DFT results

* Cu3GeO4, (010) film, about 11 Å thick (on the ordered crystal's own axes), with S for the outermost O: HSE12s net spin moment 0.1 μ_B/atom
* Mn2PtAg [F222]: HISS net spin moment 2.3 μ_B/atom
* MnCu2Zn6 [C2/m], (010) surface, 7.6 Å film: HSE06 (remark: not the ground state) net spin moment 0.4 μ_B/atom
* SrMn2F6(10-11) [#162], 3.5 Å thick film: r2SCAN+rVV10 net spin moment 1.1 μ_B/atom